{"compound": "the gas-phase reaction Cu(nacnac)(SMe2) → Cu(nacnac) + Me2S", "system": "nacnac: N,N'-dimethyl-2,4-pentanediiminato", "method": "a collision-limit estimate on r2SCAN-D4//PBE0-D3(BJ)", "remark": "not checked against measurements", "log10 of an upper bound on the high-pressure rate constant in s⁻¹ (200 °C)": 5.6, "log10 of an upper bound on the high-pressure rate constant in s⁻¹ (300 °C)": 7.8, "log10 of an upper bound on the high-pressure rate constant in s⁻¹ (400 °C)": 9.3}
{"compound": "amorphous SiO₂ with 4.1 OH/nm²", "system": "reaction Mo(CO)6 → Mo(CO)5* + CO at a full inhibitor layer of 2,2,6,6-tetramethyl-3,5-heptanedione (enol) (bound by Hthd + OH* → C11H19O2* + H2O; 1.4 per nm²), less one molecule per cell,, 1.45 nm² slab cell, gas phase at 10 Pa", "method": "transition-state theory on r2SCAN+rVV10", "remark": "not checked against measurements; from a constrained structure, not a true saddle; one patch of a glass that a learned potential made; the slab has a lower form; with estimated vibrations", "log10 of the net rate per site in s⁻¹, ignoring competing reactions (150 °C)": -8.3, "log10 of the net rate per site in s⁻¹, ignoring competing reactions (250 °C)": -6.8, "log10 of the net rate per site in s⁻¹, ignoring competing reactions (350 °C)": -5.8}
{"compound": "Ru substituting for W in amorphous W₃₉Si₂₃N₃₈", "system": "unweighted average over sites", "method": "r²SCAN", "remark": "not checked against measurements; a learned potential made the glass", "substitution energy (against bulk Ru and bulk W) [eV]": -0.24}
{"compound": "amorphous TiO₂ with 4.1 OH/nm²", "system": "full inhibitor layer of ethanol (bound by EtOH + OH* → C2H5O* + H2O), supercell area 1.46 nm², surface density 4.1 molecules per nm²", "method": "optB88-vdW//r2SCAN+rVV10", "remark": "r2SCAN+rVV10 missed its lab check on layers' densities and losses; one patch of a glass that a learned potential made; sensitive to the site", "mean reaction energy per molecule [eV]": -0.23, "reaction energy of putting back the most weakly held molecule [eV]": -0.07}
{"compound": "wurtzite GaN with Zn on 12.5% of the cation sites and Ti on 12.5% of the cation sites", "system": "stress-free, one quasi-random Ga36Zn6Ti6N48 cell", "method": "r²SCAN", "remark": "the same calculation in r2SCAN+rVV10 missed its lab check", "optical permittivity perpendicular to c": 5.95, "optical permittivity along c": 6.25}
{"compound": "[11̄00](112̄4) symmetric tilt GB (tilt axis, then GB plane) in hcp Ru", "method": "r²SCAN", "remark": "this method missed its lab check", "grain boundary energy [J/m²]": 1.985, "excess volume per area [Å]": 0.33}
{"compound": "the gas-phase dissociation Mo(CO)(PF3)⁺ → Mo(PF3) + CO⁺", "method": "ωB97M-V//ωB97X-D3(BJ)", "remark": "not checked against measurements; a ground state's spin is unsure", "dissociation energy at 0 K [eV]": 9.23}
{"compound": "H-Si(111) surface with each top Si atom singly terminated", "system": "etch step (*Si)GeCl3 + H2O(g) → *SiH + GeCl3(OH)(g) (H2O breaking the last Ge-Si back bond), A_cell = 1.15 nm²", "method": "transition-state theory on r2SCAN+rVV10", "remark": "this method missed its lab check on barriers", "log10 of the rate of crossing the barrier in s⁻¹ (from the gas at 1 Torr, per free site, 25 °C)": -31.9, "log10 of the rate of crossing the barrier in s⁻¹ (from the gas at 1 Torr, per free site, 250 °C)": -17.1, "log10 of the rate of crossing the barrier in s⁻¹ (from the gas at 1 Torr, per free site, 600 °C)": -9.0, "log10 of the rate constant of crossing the barrier in s⁻¹ (from the adsorbed state, 25 °C)": -27.0, "log10 of the rate constant of crossing the barrier in s⁻¹ (from the adsorbed state, 250 °C)": -10.7}
{"compound": "monoclinic HfO2(010) between W(110) electrodes", "system": "W atom (bonded to 1 O at 2.27 Å and 10 W at 2.59 to 3.29 Å; in the electrode's outer plane) in a stack", "method": "LAK ΔSCF on r2SCAN geometries", "remark": "atoms' shifts narrowly missed their lab check; one small model of the interface", "core-level W 4f7/2 binding energy (from the Fermi level, calibrated to one measured line) [eV]": 30.77, "core-level W 4f binding-energy shift (relative to the mean line inside the electrode) [eV]": -0.30}
{"compound": "gas-phase reaction WO2HF → WO2 + HF", "method": "r2SCAN-D4//PBE0-D3(BJ)", "remark": "not checked against measurements", "reaction enthalpy at 298 K [kJ/mol]": 390.2}
{"compound": "reaction [Bi(NH₃)₄(H₂O)₄]³⁺ + NH₃ ⇌ [Bi(NH₃)₅(H₂O)₃]³⁺ + H₂O in aqueous solution", "method": "PBE0-D3(BJ)/SMD//B3LYP-D4 with 12 explicit outer waters", "remark": "the same calculation in ωB97M-V/SMD missed its lab check; the method's mean absolute error on like measurements is 2.2 log units", "log10 of the binding constant at 25 °C": -0.2}
{"compound": "gas-phase reaction HfCl3(NEtMe) → HfCl2(NEtMe) + Cl", "method": "a collision-limit estimate on ωB97M(2)//PBE0-D3(BJ)", "remark": "not checked against measurements", "log10 of an upper bound on the high-pressure rate constant in s⁻¹ (200 °C)": -39.9, "log10 of an upper bound on the high-pressure rate constant in s⁻¹ (300 °C)": -30.0, "log10 of an upper bound on the high-pressure rate constant in s⁻¹ (400 °C)": -23.0}
{"compound": "uncovered (110) face of molybdenum", "system": "C atom (bonded to H and 2 C, and to 2 Mo of the surface) of intact adsorbed aniline, at a coverage of 0.89/nm²", "method": "PBEsol ΔSCF on r2SCAN+rVV10 geometries", "remark": "its lab check passed, but had no case like this", "core-level C 1s binding energy (from the Fermi level, calibrated to one measured line) [eV]": 284.73}
{"compound": "CHCCHCO adsorbed on Rh(111)", "method": "detailed balance with unit sticking on r2SCAN+rVV10//rev-vdW-DF2", "remark": "the same calculation in rev-vdW-DF2 missed its lab check on binding energies; the slab's lower magnetic state isn't used", "log10 of the desorption rate constant in s⁻¹ (200 °C)": -29.0, "log10 of the desorption rate constant in s⁻¹ (300 °C)": -20.5, "log10 of the desorption rate constant in s⁻¹ (400 °C)": -14.5}
{"compound": "initially clean Ge(100)-p(2×2) with buckled dimers after adsorption of 6.3 H atoms per nm²", "system": "removal of one surface atom as GeH(g), 1.28 nm² slab cell", "method": "HSE06//r2SCAN+rVV10", "remark": "not checked against measurements; an upper bound", "removal energy (at the easiest site found, with any ligands taken from the surface) [eV]": 5.61}
{"compound": "NbAs", "space_group": "I4₁md", "system": "freestanding 0.68 nm thick membrane with (112) surface orientation, made, thickness: 6 atomic layers, surfaces: nonequivalent, top termination: Nb, temperature: 300 K, current direction: [111̄]", "method": "r²SCAN", "remark": "not checked against measurements; magnetic here, unlike the bulk, perhaps spuriously; functionals differ widely on its moments; gapped, so only thermal carriers conduct and the value is very unsure", "ballistic conductance per width [G₀/nm]": 0.377, "ballistic conductance per cross-sectional area [×10¹⁵ S/m²]": 0.0430, "ratio to the bulk's ballistic conductance per area": 1.45, "ratio to the bulk's conductivity (at the same constant relaxation time)": 0.869, "share of the ballistic conductance in the majority spin channel [%]": 94}